Calculated properties

Compound; System; Theory; Net Bader charge on the adsorbate [e]; Work function change on adsorption [eV]; Highest harmonic wavenumber of the adsorbate [cm-1]
CH₃CHI/Rh(111) with 1.9 EtCp nm⁻² preadsorbed; 1.57 nm² cell; rev-vdW-DF2; -0.12; -0.01; 2973
NO adsorbed on Ir(111) precovered with 2.5 Me-amd per nm²; 1.61 nm² cell, Me-amd: N,N'-dimethylacetamidinate; rev-vdW-DF2; -0.68; 0.11; 1335
Si adatom on the Mo(110) surface with an initial Si areal density of 11.4 nm⁻²; 1.75 nm² cell; rev-vdW-DF2; 0.02; -0.11; 300